DFT results

## ScFe4Ru in F-43m
DFT-r2SCAN results
occupation n_3d per Sc atom: 1.9
occupied Sc 3d band center relative to the Fermi level: -1.92 eV
occupation n_3d per Fe atom: 6.7
occupied Fe 3d band center relative to the Fermi level: -2.40 eV
occupation n_4d per Ru atom: 7.4
occupied Ru 4d band center relative to the Fermi level: -1.99 eV